Computed values

## triclinic In₅GeSb₃Te in P1
r2SCAN+rVV10 results
density: 5.62 g/cm³
energy above competing phases: 7 meV/atom
cohesive energy: 3.02 eV/atom

## triclinic CaNb₄O₁₀ in P1
r2SCAN results
density: 5.13 g/cm³
energy above competing phases: 104 meV/atom
cohesive energy: 6.62 eV/atom

## orthorhombic ScNiCu in Cmcm
r2SCAN results
density: 6.38 g/cm³
energy above competing phases: 14 meV/atom
cohesive energy: 4.54 eV/atom
states at Fermi level: 0.67 per eV per atom

## HfNb2C3 in P-3m1
r2SCAN results
density: 9.52 g/cm³
energy above competing phases: -3 meV/atom
cohesive energy: 7.81 eV/atom
states at Fermi level: 0.26 per eV per atom

## Ba5Pd2Au5 in C2/m
r2SCAN results
density: 8.62 g/cm³
energy above competing phases: 22 meV/atom
cohesive energy: 3.68 eV/atom
states at Fermi level: 0.51 per eV per atom

## HfZn in Pm-3m
r2SCAN results
density: 11.52 g/cm³
energy above competing phases: 6 meV/atom
cohesive energy: 4.19 eV/atom
states at Fermi level: 0.23 per eV per atom

## orthorhombic LiSrBi in Pnma
r2SCAN results
density: 5.79 g/cm³
energy above competing phases: -77 meV/atom
cohesive energy: 2.89 eV/atom

## calcium metagermanate garnet
r2SCAN results
density: 4.41 g/cm³
energy above competing phases: -9 meV/atom
cohesive energy: 5.43 eV/atom
observed: density = 4.44 g/cm³ (garnet)

## orthorhombic Ba₃Ag₂Au₃ in Cmcm
r2SCAN+rVV10 results
density: 8.87 g/cm³
energy above competing phases: 12 meV/atom
cohesive energy: 3.64 eV/atom
states at Fermi level: 0.36 per eV per atom

## ZnBe2S3 in Fdd2
r2SCAN results
density: 3.11 g/cm³
energy above competing phases: 19 meV/atom
cohesive energy: 4.11 eV/atom

## monoclinic ordered Hg₀.₅Cd₀.₅O in C2/m
r2SCAN+rVV10 results
density: 9.53 g/cm³
energy above competing phases: -13 meV/atom
cohesive energy: 2.84 eV/atom

## orthorhombic ordered Mg₀.₈Cd₀.₂Se in Cmc2₁
r2SCAN+rVV10 results
density: 3.79 g/cm³
energy above competing phases: 17 meV/atom
cohesive energy: 3.52 eV/atom

## hexagonal molybdenum phosphide in P-6m2
r2SCAN results
density: 7.28 g/cm³
energy above competing phases: -114 meV/atom
states at Fermi level: 0.372 per eV per atom
observed: density = 7.34 g/cm³

## tetragonal Pd₂Al₁₃ in I4/m
r2SCAN results
density: 3.75 g/cm³
energy above competing phases: 133 meV/atom
cohesive energy: 3.80 eV/atom
states at Fermi level: 0.33 per eV per atom

## monoclinic Ba₃CuZn₃ in C2/m
r2SCAN results
density: 5.18 g/cm³
energy above competing phases: 47 meV/atom
cohesive energy: 2.19 eV/atom
states at Fermi level: 0.68 per eV per atom

## rhombohedral Na₈Ag₃ in R-3m
r2SCAN+rVV10 results
density: 3.02 g/cm³
energy above competing phases: 94 meV/atom
cohesive energy: 1.61 eV/atom
states at Fermi level: 0.34 per eV per atom